Calculations on the (0 1 0) surface plane of monoclinic RbCl2F (Cm) (9.2 Å film) with DFT (PBEsol) yield an E_vac − E_VBM of 6.3 eV. Calculations on a Sb_Se center in tetragonal MgPb2S2Se (I4/mmm) (1 in 5) with optPBE-vdW (remark: doubtful: the moment doesn't fit the electron count, so bands are partly filled on this k-mesh) yield a total magnetization of the cell of 0.704 μ_B and a maximum local spin moment of 0.145 μ_B. With HSE06 hybrid DFT, we obtain for tetragonal MgGeSb2 (I-42d) an atomic volume of 31 Å3/atom. With DFT (PBEsol), we obtain for a V_H[0] center (site 2 of 2) in monoclinic RbSiH3 (P21/m) (30-atom cell) (remark: doubtful) a calculated largest eigenvalue gap in the neighborhood of the Fermi level of 1.020 eV. Calculations on rhombohedral Pt2AuSn4 (R-3m) with r2SCAN+rVV10+SOC (remark: doubtful: it includes the strain energy of another functional's geometry) yield a formation energy per atom of -0.4 eV atom⁻¹. Calculations on a B_i[0] center in cubic MgGa12 (Im-3) (52-atom cell, Mg-rich) with HSE06 hybrid DFT (remark: doubtful: it includes the strain energy of another functional's geometry) yield an E_f of 2.0 eV. Calculations on a neutral Y vacancy (11-fold site) in Y6PdBi2 (P31m) (27-atom cell, from the pure elements) with HSE06 hybrid DFT (remark: doubtful: it includes the strain energy of another functional's geometry) yield an E_f of 1.6 eV. Calculations on a Pd_Ca[0] center in orthorhombic Ca2Pd2Si (Fdd2) (30-atom cell, from the pure elements) with MS1 (remark: doubtful: it includes the strain energy of another functional's geometry) yield an E_f of 1.1 eV. With WC, we obtain for trigonal LiNi2Cu9 (P-3m1) a calculated energy band gap of 0.0 eV. Calculations on orthorhombic La3Pd2Pt2Ga4 (Immm) with PET-MAD-S 1.6 (machine-learned potential) yield a formation energy per atom of -1.0 eV atom⁻¹. Calculations on orthorhombic TlCrO2Cl2 (Pmm2) with BEEF-vdW yield a maximum local spin moment of 2.847 μ_B. Calculations on a V_Y[0] center in tetragonal YHfGe (P4/nmm) (24-atom cell, from the pure elements) with HSE06 hybrid DFT (remark: doubtful: it includes the strain energy of another functional's geometry) yield an E_f of 4.0 eV. With HSE06 hybrid DFT, we obtain for a Ge_i[0] center in hexagonal Hf3Ti2Ge3 (P63/mcm) (32-atom cell, from the pure elements) (remark: doubtful: it includes the strain energy of another functional's geometry) an E_f of 0.7 eV. Calculations on the (0 0 1) surface plane of orthorhombic Mg6Sn5Bi (Immm) (14.5 Å film) with r2SCAN meta-GGA (remark: doubtful: the cells may differ in a second way, such as a distortion that only some of them made, so their differences needn't come from the stated change) yield a workfunction of 3.8 eV. Calculations on orthorhombic Li2H6SO3 (Amm2) with SG4 yield an electron effective mass m* of 0.44 mₑ. With DFT-LDA, we obtain for a V_Mg[0] center (next to 4 S) in monoclinic Mg2Cd2S3Se (Cm) (32-atom cell) (remark: doubtful: the moment doesn't fit the electron count, so bands are partly filled on this k-mesh) a calculated largest eigenvalue gap in the neighborhood of the Fermi level of 1.470 eV and a calculated occupied-unoccupied gap of 0.000 eV.